First-principles data

| compound | case | functional | remark | result |
|---|---|---|---|---|
| gaseous PO(OH)2 | name: dihydroxooxophosphorus | G0W0@ωB97X-D3(BJ)//ωB97X-D3(BJ) | not checked against measurements | IE of occupied level 7, numbered from the top with degenerate levels merged 15.3 eV; IE of occupied level 8, numbered from the top with degenerate levels merged 15.9 eV; IE of occupied level 9, numbered from the top with degenerate levels merged 16.9 eV; IE of occupied level 10, numbered from the top with degenerate levels merged 17.4 eV; IE of occupied level 11, numbered from the top with degenerate levels merged 18.4 eV; IE of occupied level 12, numbered from the top with degenerate levels merged 21.8 eV |
| gaseous CoCp(CO)(thf) | name: carbonyl(cyclopentadienyl)(tetrahydrofuran)cobalt | G0W0@ωB97X-D3(BJ)//ωB97X-D3(BJ) | not checked against measurements; a ground state's spin is unsure | IE of occupied level 7, numbered from the top with degenerate levels merged 8.2 eV; IE of occupied level 8, numbered from the top with degenerate levels merged 8.2 eV; IE of occupied level 9, numbered from the top with degenerate levels merged 8.7 eV; IE of occupied level 10, numbered from the top with degenerate levels merged 9.7 eV; IE of occupied level 11, numbered from the top with degenerate levels merged 10.0 eV; IE of occupied level 12, numbered from the top with degenerate levels merged 10.4 eV |
| gaseous SiCpH | name: (cyclopentadienyl)hydridosilicon | G0W0@ωB97X-D3(BJ)//ωB97X-D3(BJ) | - | IE of occupied level 7, numbered from the top with degenerate levels merged 14.1 eV; IE of occupied level 8, numbered from the top with degenerate levels merged 16.1 eV; IE of occupied level 9, numbered from the top with degenerate levels merged 17.8 eV; IE of occupied level 10, numbered from the top with degenerate levels merged 18.4 eV |
| gaseous NsBu2 | name: di-sec-butylaminyl radical | G0W0@ωB97X-D3(BJ)//ωB97X-D3(BJ) | not checked against measurements | IE of occupied level 7, numbered from the top with degenerate levels merged 12.1 eV; IE of occupied level 8, numbered from the top with degenerate levels merged 12.3 eV; IE of occupied level 9, numbered from the top with degenerate levels merged 12.3 eV; IE of occupied level 10, numbered from the top with degenerate levels merged 12.6 eV; IE of occupied level 11, numbered from the top with degenerate levels merged 13.1 eV; IE of occupied level 12, numbered from the top with degenerate levels merged 13.5 eV |
| gaseous NHMe | name: methylaminyl radical | G0W0@ωB97X-D3(BJ)//ωB97X-D3(BJ) | not checked against measurements | IE of occupied level 7, numbered from the top with degenerate levels merged 16.6 eV; IE of occupied level 8, numbered from the top with degenerate levels merged 21.5 eV; IE of occupied level 9, numbered from the top with degenerate levels merged 22.0 eV; IE of occupied level 10, numbered from the top with degenerate levels merged 27.1 eV; IE of occupied level 11, numbered from the top with degenerate levels merged 28.2 eV |
| gaseous Si(OH)3 | name: trihydroxosilicon | G0W0@ωB97X-D3(BJ)//ωB97X-D3(BJ) | not checked against measurements | IE of occupied level 7, numbered from the top with degenerate levels merged 14.3 eV; IE of occupied level 8, numbered from the top with degenerate levels merged 15.0 eV; IE of occupied level 9, numbered from the top with degenerate levels merged 18.0 eV; IE of occupied level 10, numbered from the top with degenerate levels merged 19.7 eV; IE of occupied level 11, numbered from the top with degenerate levels merged 31.4 eV; IE of occupied level 12, numbered from the top with degenerate levels merged 32.2 eV |
| gaseous Rh(C5Me5)(CO) | name: carbonyl(pentamethylcyclopentadienyl)rhodium | G0W0@ωB97X-D3(BJ)//ωB97X-D3(BJ) | not checked against measurements; a ground state's spin is unsure | IE of occupied level 7, numbered from the top with degenerate levels merged 11.8 eV; IE of occupied level 8, numbered from the top with degenerate levels merged 12.7 eV; IE of occupied level 9, numbered from the top with degenerate levels merged 13.1 eV; IE of occupied level 10, numbered from the top with degenerate levels merged 13.4 eV; IE of occupied level 11, numbered from the top with degenerate levels merged 14.0 eV; IE of occupied level 12, numbered from the top with degenerate levels merged 14.5 eV |
| gaseous nPrOH | name: 1-propanol | G0W0@ωB97X-D3(BJ)//ωB97X-D3(BJ) | - | IE of occupied level 7, numbered from the top with degenerate levels merged 16.2 eV; IE of occupied level 8, numbered from the top with degenerate levels merged 17.9 eV; IE of occupied level 9, numbered from the top with degenerate levels merged 19.7 eV |